{"compound": "triclinic C₁₈H₁₄FNO₃S", "space_group": "P1̄", "method": "r2SCAN+rVV10", "average Bader volume per C atom [Å^3]": 10.9, "average Bader volume per H atom [Å^3]": 6.2, "average Bader volume per O atom [Å^3]": 16.7, "average Bader volume per N atom [Å^3]": 13.3, "average Bader volume per S atom [Å^3]": 5.5, "average Bader volume per F atom [Å^3]": 14.3}
{"compound": "hexagonal Bi₅Ti₃K", "space_group": "P6/mmm", "method": "r2SCAN+rVV10", "plasma frequency ω_p [eV]": 3.87, "v_F,rms [×10⁵ m/s]": 6.02, "bulk resistivity × electron mean free path [×10⁻¹⁶ Ω m²]": 21.5, "lowest plasma frequency ω_p [eV]": 1.11, "maximum Drude plasma frequency [eV]": 4.67, "best-axis ρλ [×10⁻¹⁶ Ω m²]": 14.8}
{"compound": "monoclinic Y₄CTe₂", "space_group": "C2/m", "method": "r2SCAN+rVV10", "normalized first moment of the occupied Te 5p projected density of states about E_F [eV]": -4.02}
{"compound": "orthorhombic RuEuO₄", "space_group": "Pbcn", "method": "r2SCAN shifted to the HSE06 gap", "static index of refraction (electronic only)": 2.54, "electronic dielectric constant": 6.45, "index of refraction at 589 nm": 2.95, "birefringence Δn at long wavelengths": 0.096, "birefringence at 589 nm": 0.427, "direct absorption edge (α = 1 μm⁻¹) [eV]": 2.52}
{"compound": "trigonal Rb₂SeF₆", "space_group": "P3̄m1", "method": "r2SCAN", "effective mass of electrons [mₑ]": 2.00}
{"compound": "orthorhombic ordered InI₀.₇₅Cl₀.₂₅", "space_group": "Cmmm", "method": "r2SCAN with spin–orbit coupling", "VB spin splitting [meV]": 0.00, "k-linear spin-splitting coefficient of the valence band [eV Å]": 0.00, "spin-splitting energy ΔE (CB) [meV]": 0.00, "conduction-band spin-splitting coefficient α [eV Å]": 0.00}
{"compound": "ThCr2Si2-type Co₂SrP₂", "space_group": "I4/mmm", "method": "r2SCAN", "mean net atomic charge of Sr from Bader analysis [e]": 1.42, "mean net atomic charge of Co from Bader analysis [e]": 0.12, "mean net atomic charge of P from Bader analysis [e]": -0.83}
{"compound": "orthorhombic Pd₂CsCl₅", "space_group": "Pnma", "method": "r2SCAN+rVV10", "VB1–VB2 splitting [eV]": 0.00}